Calculated properties

Formula	Case	Theory	Remark	Result
(0001) face of beta-Si3N4 carrying 6.0 NH2 and 6.0 NH groups per square nanometer	etch step (*N)2(*NH)SiH + HCl(g) → (*N)2(*NH)SiCl + H2(g) (HCl replacing H), supercell cross-section 1.50 nm²	HSE06-D3(BJ)//r²SCAN+rVV10 with a ωB97M-V cluster correction	r2SCAN+rVV10 missed its lab check on barriers; a higher saddle may lie on the way; a proton is already shared or passed in the adsorbed state	forward barrier from the adsorbed state 1.99 eV
monoclinic HfO2(-111) hydroxylated to 2.3 terminal OH/nm² and 2.3 bridging OH/nm²	reaction O-InMe2* + H2O → O-InMe(OH)* + CH4 (co-reactant's ligand exchange; following O-H* + InMe3 → O-InMe2* + CH4; the grafted In is bonded to one O and one OH of the surface), slab area 1.31 nm² per cell	RPBE//r²SCAN+rVV10	r2SCAN+rVV10 missed its lab check on barriers; a higher saddle may lie on the way; a lower path may exist; the barrier may be largely the molecule's release from another site	forward barrier from the adsorbed state 1.13 eV; relative energy of the TS (separated reactants = 0) 0.44 eV; back-reaction barrier from the surface-bound products 1.66 eV
otherwise H-covered Si(001)-2×1, with its top layer of Ge	reaction Ga(C2H5)2* → GaH(C2H5)* + C2H4(g) (β-hydride elimination; the group's β H atom goes to the Ga atom that bore the alkyl) at the two atoms of one dimer (Ge-Ga(C2H5)2 and Ge-H), slab area 2.36 nm² per cell	HSE06-D3(BJ)//r²SCAN+rVV10 with a ωB97M-V cluster correction	not checked against measurements	activation energy 1.50 eV; back-reaction barrier from the surface-bound products 0.64 eV; maximum rise in energy from any state to a later one on the full reaction and desorption profile 1.50 eV
(101) face of α-cristobalite (SiO2) bearing 4.9 single silanols (≡Si–OH) per square nanometre	reaction OH* + NH3 → NH2* + H2O (surface group's replacement), slab area 1.63 nm² per cell	HSE06-D3(BJ)//r²SCAN+rVV10 with a ωB97M-V cluster correction	not checked against measurements; a higher saddle may lie on the way	forward barrier from the adsorbed state 1.80 eV; relative energy of the TS (separated reactants = 0) 1.10 eV; back-reaction barrier from the surface-bound products 1.36 eV
Si(110) surface with each topmost Si atom bonded to one F atom	etch step F2(g) → F (on the site's own Si and its neighbour Si) + F (on the site's own Si), with the surface's Si-Si parted (the first reaction of F2 near the Si-Si back bond of (*Si)(*SiF)SiF2; once the site has reacted with 1 F2), supercell cross-section 1.25 nm²	HSE06-D3(BJ)//r²SCAN+rVV10 with a ωB97M-V cluster correction	r2SCAN+rVV10 missed its lab check on barriers; another bond may react more easily	forward barrier from the adsorbed state 0.22 eV; relative TS energy (separated reactants = 0) 0.12 eV; energy barrier for the reverse reaction 7.45 eV; ΔE‡_overall (maximum of Ej − Ei with state j after state i) 0.22 eV
chlorinated (0001) face of α-phase Al2O3 with surface densities of 5.1 nm⁻² for terminal Cl and 5.1 nm⁻² for μ-OH	etch step *AlCl + HCl(g) → *AlCl-Cl + H (on 1 O) (HCl splitting its H-Cl bond), supercell cross-section 1.37 nm²	HSE06-D3(BJ)//r²SCAN+rVV10	not checked against measurements; a lower path may exist	forward barrier from the adsorbed state 0.75 eV; relative TS energy (separated reactants = 0) 0.55 eV; energy barrier for the reverse reaction 0.59 eV; ΔE‡_overall (maximum of Ej − Ei with state j after state i) 0.75 eV
Ge(001)-(2×1)-Cl surface	reaction PH3(g) + Cl* → PH2* + HCl(g) (exchange with a surface group; the two bonds swap partners) at a surface Ge atom, periodic surface cell, 2.56 nm²	ωB97M-V//r²SCAN+rVV10 with a CCSD(T) cluster correction	not checked against measurements	Ea (relative to the adsorbed state) 0.63 eV; saddle-point energy relative to the separated reactants 0.46 eV; reverse barrier height with respect to the products in their adsorbed state 0.53 eV; maximum uphill energy along the full pathway through desorption, from any state to any later one 0.63 eV
OH-terminated β-Ga2O3(010) with 5.8 terminal OH/nm² plus 5.8 bridging OH/nm²	reaction O-H* + O-Ga(OH)2* → (O)2Ga(OH)* + H2O (condensation; following O-H* + GaMe3 → O-GaMe2* + CH4 and then O-GaMe2* + H2O → O-GaMe(OH)* + CH4 and then O-GaMe(OH)* + H2O → O-Ga(OH)2* + CH4; the grafted Ga is bonded to one O and one OH of the surface), periodic surface cell, 1.37 nm²	ωB97M-V//r²SCAN+rVV10	not checked against measurements; a higher saddle may lie on the way; may be largely strain	activation energy 0.60 eV; reverse barrier height with respect to the products in their adsorbed state 0.08 eV
hydroxylated hexagonal La2O3(0001) surface with 10.0 OH/nm²	reaction O-H* + Si2Cl6 → O-Si(SiCl3)Cl2* + HCl (first ligand exchange; SiCl3 = trichlorosilyl), periodic surface cell, 1.20 nm²	RPBE//r²SCAN+rVV10	r2SCAN+rVV10 missed its lab check on barriers; a higher saddle may lie on the way; a lower path may exist; the products lie above the transition state; the saddle covers only part of the step; the saddle may be that of another motion	reaction barrier, largest energy increase from a minimum to a saddle 0.00 eV; saddle-point energy relative to the separated reactants -0.84 eV
anatase TiO2(001) ALD starting surface with 4.7 terminal hydroxyls (OH) per nm²	reaction O-H* + O-Ti(C5Me5)(OMe)2* → (O)2Ti(C5Me5)(OMe)* + MeOH (later ligand exchange; following O-H* + Ti(C5Me5)(OMe)3 → O-Ti(C5Me5)(OMe)2* + MeOH; the grafted Ti is bonded to one O of the surface), periodic surface cell, 1.28 nm²	RPBE//r²SCAN+rVV10	r2SCAN+rVV10 missed its lab check on barriers; a lower path may exist	activation energy 0.53 eV; reverse barrier height with respect to the products in their adsorbed state 0.08 eV; maximum uphill energy along the full pathway through desorption, from any state to any later one 0.53 eV
otherwise H-covered GaN(0001), strained by −3.0% in its plane	reaction NH3(g) + CH3* → NH2* + CH4(g) (exchange with a surface group; the molecule's H atom bonds to the surface group's C atom, and the rest of the molecule stays on the surface) at a surface Ga atom, H on three top atoms in four, a neighbouring Ga bears H, 0.99 nm² cell	rev-vdW-DF2//r²SCAN+rVV10	not checked against measurements	Ea (relative to the adsorbed state) 1.46 eV; saddle-point energy relative to the separated reactants -0.28 eV; reverse barrier height with respect to the products in their adsorbed state 0.22 eV
Si32C16O48H32 model of organosilicate glass (SiCOH) in which one bridge in four is CH2	reaction Si-O + CH3OH → Si-OCH3 + H-O of one molecule with one Si-O bond, at the bond with the lowest TS energy found	r²SCAN+rVV10	barely checked against measurements; the glass is a bond-switching model; probably about 0.2 eV too low, to judge by coupled cluster on molecules	energy barrier relative to the most stable pre-reaction complex at the bond 1.37 eV